Computed values

Crystal & Symmetry & System & Theory & Result \\
\hline
(11-20) GaAlN2 surface & P3m1, trigonal & 7.9 Å film & GGA-PBEsol & calculated energy gap 2.13 eV \\
Mg2Cd2SeTe3 & Cm, monoclinic & In replacing Cd (In_Cd) (site 2 of 2), 25% In & mBJ & calculated largest gap near E_F 1.308 eV; calculated energy separation between the highest filled and lowest empty states 0.000 eV \\